Calculated properties

* Se3SnTeV (Pm), keeping the VPtSe3Te lattice: r2SCAN+D3(BJ) mean NN distance 2.557 Å, mean distance between the tin site and the 6 closest atoms 2.717 Å